Computed values

PdPtSn2S8 [P-1] by mTASK → harmonic average of the effective mass of holes over crystal directions 0.719 m_0
CsPN2 [Fd-3m] by DFT-LDA (remark: doubtful) → harmonic average of the effective mass of holes over crystal directions 0.695 m_0
MgAg2GeS4 [P-42m] by MVS → harmonic average of the effective mass of holes over crystal directions 1.480 m_0
CdRb2F2Cl2 [I4/mmm, #139] by AM05 → harmonic average of the effective mass of holes over crystal directions 4.000 m_0, VRH shear modulus G 11.77 GPa, Hill Young's modulus EH 30.64 GPa, C11 60.02 GPa, C12 25.01 GPa
SnTiCa2O6 [Fm-3m, #225] by GGA-PBEsol (remark: doubtful) → harmonic average of the effective mass of holes over crystal directions 1.088 m_0
Mo2WSSe5 [Cm, #8] by rev-vdW-DF2 → harmonic average of the effective mass of holes over crystal directions 0.919 m_0
AgK2RbO2 [I4/mmm, #139] by v2-sregTM → harmonic average of the effective mass of holes over crystal directions 2.270 m_0
Be4NaP3 [R-3m, #166] by GGA-PBEsol → harmonic average of the effective mass of holes over crystal directions 0.430 m_0, VRH shear modulus G 51.25 GPa, Hill Young's modulus EH 123.8 GPa, C11 183.6 GPa, C12 43.15 GPa
Ga5P4Sb [Cm, #8] by r2SCAN meta-GGA (remark: doubtful) → harmonic average of the effective mass of holes over crystal directions 0.210 m_0
MgCaC3 [Pmn21, #31] by r2SCAN meta-GGA → harmonic average of the effective mass of holes over crystal directions 1.196 m_0, maximum zone-centre vibrational frequency of the computational cell 1775 cm⁻¹
Mg2SeTe [R-3m] by GGA-PBEsol → harmonic average of the effective mass of holes over crystal directions 0.297 m_0, VRH shear modulus G 37.43 GPa, Hill Young's modulus EH 92.15 GPa, C11 106.2 GPa, C12 31.93 GPa
TiSiC2 [P-4m2, #115] by r2SCAN meta-GGA → harmonic average of the effective mass of holes over crystal directions 0.741 m_0
Sr2SF2 [I4/mmm, #139] by GGA-PBEsol (remark: doubtful) → harmonic average of the effective mass of holes over crystal directions 1.026 m_0
La2CaO4 [Fd-3m, #227] by GGA-PBEsol → harmonic average of the effective mass of holes over crystal directions 2.355 m_0, VRH shear modulus G 36.16 GPa, Hill Young's modulus EH 96.42 GPa, C11 137.5 GPa, C12 75.95 GPa
distrontium silicate [P21/m, #11] by r²SCAN+rVV10 (remark: doubtful) → harmonic average of the effective mass of holes over crystal directions 3.285 m_0
Sr2ZrSnO6 [Pm] by DFT-LDA (remark: doubtful) → harmonic average of the effective mass of holes over crystal directions 3.870 m_0
VTaMg4As6 [Cm, #8] by WC → harmonic average of the effective mass of holes over crystal directions 0.526 m_0
HgMg4STe4 [R3m] by r2SCAN meta-GGA → harmonic average of the effective mass of holes over crystal directions 0.274 m_0
BiCdLiF6 [P3, #143] by AM05 → harmonic average of the effective mass of holes over crystal directions 1.679 m_0
CdNa2SiSeTe3 [Cm, #8] by GGA-PBEsol (remark: doubtful) → harmonic average of the effective mass of holes over crystal directions 0.668 m_0
RhZrLiGe [F-43m, #216] by r2SCAN meta-GGA (remark: doubtful: two programs disagree under PBEsol) → harmonic average of the effective mass of holes over crystal directions 0.885 m_0
YSc3In2N6 [P2/m] by GGA-PBEsol → harmonic average of the effective mass of holes over crystal directions 0.345 m_0, VRH shear modulus G 122.8 GPa, Hill Young's modulus EH 303.0 GPa, Poisson's ratio (Voigt–Reuss–Hill average) 0.234, aggregate compressional wave velocity VP 7.604 km s⁻¹
SrInFeF6 [P3m1] by r2SCAN meta-GGA → harmonic average of the effective mass of holes over crystal directions 2.027 m_0, maximum local spin moment 4.129 μ_B
MgPb4S3Se2 [I4mm, #107] by DFT-LDA → harmonic average of the effective mass of holes over crystal directions 0.164 m_0